| Crystal | Case | Method | Remark | Initial-state O 1s binding energy relative to the average for oxygen in the defect-free film [eV] | Change in the atom's initial-state O 1s binding energy on introducing the defect [eV] |
|---|---|---|---|---|---|
| a-InGaZnO$_{4}$ | O atom (bonded to 2 In and 1 Ga; 2.45 Å from the defect) at interstitial H (charge -1; as a hydroxyl; nearest metals Ga at 2.4 Å, In at 2.5 Å, In at 2.7 Å, In at 2.9 Å and In at 3.1 Å) | r²SCAN | not checked against measurements; a learned potential made the glass; metals trap two of the electrons, and in HSE06 such forms are almost never as stable as charge +1; includes a lasting rearrangement of the glass; without the cell's charged background, about 0.2 eV higher per unit of positive charge; with the core hole its sign may differ | 0.23 | 0.61 |